{"formula": "Si(100)-(2×1) with coadsorbed OH and H (one pair per dimer, all OH along one edge of the dimer row)", "case": "band of the C-H stretch of CH2 bonded to C and N (the higher in wavenumber of 2 such; one mode per cell) at the reacting site after the step O-H* + Hf(NEtMe)4 → O-Hf(NEtMe)3* + HNEtMe, computational cell 1.2 nm² in area", "xc": "r2SCAN+rVV10", "remark": "the product may have lower forms", "mean bond length ⟨r⟩ of the stretching bonds [Å]": 1.098, "longitudinal interatomic force constant (Cartesian IFC) of the bond [eV/Å²]": 28.6}